Simulation summary

Calculations on the (100) surface of In5N2P2As (I-4m2) (5.9 Å film) with SevenNet-0 (machine-learned potential) yield a surface energy σ of 0.52 J m-2.
Calculations on Li₂TaNbO₆ (R3) with LDA yield a unit cell dimension a of 5.078 Å and a c lattice constant of 13.69 Å.
With rVV10, we obtain for a 2D form of Sc₂Se₂Te (R3̄m) (1 layer thick) an electron affinity χ of 4.71 eV.
With EAM (force field), we obtain for Co₃NiCu (Imm2) (remark: without LO-TO splitting) a highest phonon wavenumber at q = 0 (without LO–TO splitting) of 299 cm^-1.
Calculations on a (110)-oriented CoAgCu surface (I4mm) (5.5 Å thin film) with EAM (force field) yield a surface energy σ of 1.33 J m-2.
With r2SCAN+D3(BJ), we obtain for a 2D form of stibnite-type bismuth sulphide (1 layer thick) a theoretical E_g of 1.83 eV. In the lab, bulk Bi2S3 (Pnma) shows a band gap of 1.3 eV (direct).
Calculations on a neutral C interstitial (Cᵢ) in 4H-carborundum (P6₃mc) (32 atoms per supercell) with optB86b-vdW (remark: doubtful: the moment doesn't fit the electron count, so bands are partly filled on this k-mesh) yield a net spin magnetisation per cell of 0.836 μB and a largest on-site spin moment of 0.192 μB.
Calculations on a 2D form of ordered GaSe₀.₅S₀.₅ (P3m1) (2 layers thick) with PBE+D3(BJ) yield an ionization energy of 5.59 eV.
With PBE, we obtain for NiCuAl2 (P4/mmm) an average DOS within approximately ±0.2 eV of the Fermi level of 0.225 states/eV per atom.
Calculations on a (100)-oriented ZrVSi₂ surface (Pmn2₁) (5.5 Å thin film) with PBE yield an average DOS within approximately ±0.2 eV of the Fermi level of 0.829 states/eV per atom.
With revPBE, we obtain for ordered Sn₀.₅Ge₀.₅S (Cm) (remark: doubtful: it includes the strain energy of another functional's geometry) an enthalpy of formation of -0.24 eV per atom.
With PBE+D3(BJ), we obtain for a Br dopant on a Se site (BrSe) (site 1 of 3) in WMoSe₃Te (P3m1) (on 1 of 12 sublattice sites) a unit cell dimension a of 3.327 Å, a c lattice constant of 13.01 Å, a mean dopant–neighbour distance over the 3 closest atoms of 2.633 Å and an atomic volume change ΔΩ/Ω_0 of -0.262 %.